Q: What does GGA-PBE give for BaSrSnTiO6 in Pmm2 (remark: doubtful: the cell and its end members may not have kept one structure)?
A: The formation energy referenced to the P4mm phases of Ba2SnTiO6 and Sr2SnTiO6 is 3.868 meV per atom.